Computed values

At the MACE-MPA-0 (machine-learned potential) level, Au4CoGa (Cmmm) (remark: without LO-TO splitting) shows a highest Γ-point phonon frequency of 169 cm^-1.

According to DFT-PBEsol, Sr2HfTiO6 (P4/mmm) (at 7.5 GPa) has an average volume per atom of 12.3 Å^3/atom.

At the DFT-r2SCAN level, Hg2Mg2SSe3 (R3m) shows an effective mass of electrons of 0.07 mₑ.

At the r²SCAN+D3(BJ) level, AlCl6In (C2) (+0.5% axial strain in the [100] direction) shows a photon energy at which the absorption coefficient reaches 10 μm⁻¹ of 4.763 eV, a reflectance R at λ = 589 nm of 9.370 %, a real part of the complex refractive index at 589 nm of 1.882, a k at 589 nm of 0.000, a real part of the complex refractive index at 193 nm of 2.091 and a k at 193 nm of 0.288.

At the SevenNet-0 (machine-learned potential) level, Al4CoMn4Rh7 (P-43m) shows an average volume per atom of 13.6 Å^3/atom.

At the DFT-PBEsol level, hexagonal ZrO (P-62m) (at 20 GPa) shows an electronic density of states near the Fermi level (within about 0.2 eV) of 0.038 states/eV per atom.

At the DFT-HSE06 level, InTaNi2 (P4/mmm) shows an electronic density of states near the Fermi level (within about 0.2 eV) of 0.314 states/eV per atom, a ⟨vF⟩ of 6.676 10⁵ m/s, a Hill-averaged shear modulus GH of 61.44 GPa, a Young's modulus (Voigt–Reuss–Hill average) of 163.2 GPa, a second-order elastic constant C11 of 242.5 GPa and a second-order elastic constant C12 of 141.0 GPa.

According to PBEsol+SOC, Ba2PtNiO6 (Fm-3m) has an electronic density of states near the Fermi level (within about 0.2 eV) of 0.789 states/eV per atom, a largest single-site spin moment (m_max) of 1.575 Bohr magnetons and a magnitude of the largest atomic orbital magnetic moment of 0.151 Bohr magnetons.

At the DFT-r2SCAN level, Al2B2N3As (R3m) shows a formation energy per atom of -0.80 eV per atom.

At the DFT-r2SCAN level, Fe3Pd5 (Cmmm) (in the ferromagnetic phase) shows an average volume per atom of 14.1 Å^3/atom.

At the DFT-HSE06 level, Li8Pt (I4/mmm) shows a calculated bandgap of 0.00 eV.

At the DFT-PBEsol level, LaFe4Al8 (I4/mmm) (spins ferromagnetic) shows a formation energy per atom of -0.40 eV per atom.

According to DFT-r2SCAN, Br2O6Sb4Sr (I4/mmm) has a harmonic average of the effective mass of holes over crystal directions of 1.080 mₑ.

At the SevenNet-l3i5 (machine-learned potential) level, BCCo2Rh2Y4 (I4/mmm) (-1% axial strain in the [001] direction) shows an average volume per atom of 18.1 Å^3/atom.

According to DFT-r2SCAN, Al3Nb2Ni (R-3m) has a lattice constant a of 5.112 Å, a unit cell dimension c of 11.78 Å, a crystal density of 6.080 g/cm3 and an average distance from each atom to its closest neighbor of 2.593 Å.

According to DFT-r2SCAN, AlGaRe2Si2 (I-4m2) has a formation energy per atom of -0.43 eV per atom.

According to HSE06+D3(BJ), C14H14N4O6 (P-1) has a calculated bandgap of 3.49 eV.

According to DFT-HSE06, diniobium carbide (P-3m1) has an average volume per atom of 13.9 Å^3/atom.

According to DFT-HSE06, CsRbNaAs (P63mc) (remark: doubtful: two programs disagree under PBEsol) has a harmonic average of the effective mass of holes over crystal directions of 0.990 mₑ.

According to MEAM (force field), Co8Fe (I4/mmm) (+0.8% axial strain in the [100] direction) has an average volume per atom of 11.2 Å^3/atom.

At the PBE0 level, HfS8W2 (P-3m1) shows a calculated lowest direct bandgap of 2.056 eV.

According to DFT (LDA), Al3Fe2 (P-3m1) (remark: not the ground state; doubtful) has a frequency of the lowest Γ-point optical mode (negative values denote imaginary frequencies) of 145.0 cm^-1.

At the PET-OMat-S (machine-learned potential) level, Fe2InMn (P4/mmm) shows a Hill-averaged shear modulus GH of 45.37 GPa, a Young's modulus (Voigt–Reuss–Hill average) of 118.7 GPa, a second-order elastic constant C11 of 136.8 GPa, a second-order elastic constant C12 of 122.4 GPa, a second-order elastic constant C13 of 67.71 GPa and a second-order elastic constant C33 of 143.9 GPa.

At the DFT-HSE06 level, calcio-olivine (dicalcium silicate) shows a calculated lowest direct bandgap of 6.034 eV.